First-principles data

When a Zn atom (bonded to 4 O; 2.65 Å from the defect) at interstitial H (charge +1; as a hydroxyl; nearest metals Ga at 2.5 Å, Zn at 2.7 Å, Zn at 2.7 Å, In at 2.8 Å and Zn at 2.8 Å) in a-InGaZnO4 (cooling rate 3 K/ps) is calculated with r²SCAN (remark: not checked against measurements; a learned potential made the glass; without the cell's charged background, about 0.2 eV higher per unit of positive charge; with the core hole its sign may differ), the initial-state Zn 1s core-level binding energy shift relative to the Zn average in the defect-free film is 0.18 eV and the initial-state ΔBE(Zn 1s) vs. the same atom without the defect is 0.21 eV.